orthorhombic Ta2Mo3W (Cmmm)
functional: DFT-LDA
remark: doubtful: it includes the strain energy of another functional's geometry
enthalpy of mixing ΔH_mix from the Cmmm end members Ta5W and Mo5W: -144.7 meV atom⁻¹